SiH$_{2}$Cl$_{2}$ adsorbed on the Si-terminated NbSi$_{2}$(10$\bar{1}$2) surface precovered with 13.7 Si atoms/nm², 1.53 nm² cell by rev-vdW-DF2 (remark: this method missed its lab check on clean surfaces; the layer has a lower arrangement that the search missed) -> adsorbate binding energy (negative = attractive) -0.44 eV
single Cr atom adsorbed on monolayer 1T-SnS$_{2}$ by r2SCAN+rVV10 -> nearest S neighbor distance at the minimum-energy binding site 2.32 Å, height above the topmost atom of the clean surface at the most stable adsorption site 0.34 Å, net Bader charge at the lowest-energy adsorption site 1.05 e, absolute Hirshfeld spin moment of the adatom at its most stable site 3.47 μB
zircon-type HfSiO$_{4}$, substitutional Cu impurity at the Hf site, charge -2, spin 1/2, about C2v symmetry, nucleus: Si with 4 O at 1.62 to 1.64 Å, 3.51 Å from the atom with the most spin, mean of 2 alike by HSE06 (remark: the isotropic part lacks core polarization) -> isotropic HFCC of ²⁹Si -8.55 MHz, anisotropic part b of the silicon-29 hyperfine interaction (where A∥ = a + 2b) -1.18 MHz
OH-covered monoclinic HfO$_{2}$($\bar{1}$11) (2.3 terminal OH nm⁻², 2.3 bridging OH nm⁻²), band of the bend of OH bonded to two Hf (the lower in wavenumber of 2 such; 2 modes per cell) at the reacting site before the step O-H* + ZrCl4 → O-ZrCl3* + HCl, 1.3 nm² cell by r2SCAN+rVV10 (remark: such values missed their lab check in r2SCAN+rVV10) -> lowest harmonic frequency in the band 925 cm-1, harmonic vibrational frequency of the band's highest mode 946 cm-1
α-cristobalite SiO2(101) with 4.9 single silanols per nm², band of the Mo-O stretch of O bonded to Mo and Si (mixed with the Si-O stretch of O bonded to Mo and Si; one mode per cell) at the reacting site before the step O-MoCl4* + AlMe3 → O-MoMeCl3* + AlMe2Cl (earlier: MoCl5 binds at O-H and loses Cl as HCl), 1.6 nm² cell by r2SCAN+rVV10 -> mean length of the bonds involved in the stretch 1.791 Å, Cartesian interatomic force constant along the bond 28.7 eV/Å², contribution of the assigned motion to the band 54 %
amorphous InGaZnO4 with 6.9 OH per nm², band of the O-H stretch of hydrogen-bonded OH bonded to Ga and In (one mode per cell) at the reacting site after the step O-H* + AlMe3 → O-AlMe2* + CH4, 1.2 nm² cell by r2SCAN+rVV10 (remark: such values missed their lab check in r2SCAN+rVV10; one small patch, and a learned potential made the glass; the product may have lower forms; rough for a hydrogen-bonded group) -> Morse-estimated fundamental ν$_{01}$ 3203 cm-1
gaseous CoH(chd), name: (1,3-cyclohexadiene)hydridocobalt by G0W0@ωB97X-D3(BJ)//ωB97X-D3(BJ) (remark: not checked against measurements) -> binding energy of occupied level 7 counted down from the HOMO, degenerate levels counted once 9.7 eV, binding energy of occupied level 8 counted down from the HOMO, degenerate levels counted once 10.3 eV, binding energy of occupied level 9 counted down from the HOMO, degenerate levels counted once 10.5 eV, binding energy of occupied level 10 counted down from the HOMO, degenerate levels counted once 11.0 eV, binding energy of occupied level 11 counted down from the HOMO, degenerate levels counted once 11.9 eV, binding energy of occupied level 12 counted down from the HOMO, degenerate levels counted once 12.0 eV
gas-phase dissociative electron attachment e⁻ + AlCl2(NHtBu) → AlCl2⁻ + NHtBu by CCSD(T)//ωB97X-D3(BJ) (remark: not checked against measurements) -> 0 K thermochemical threshold energy 2.01 eV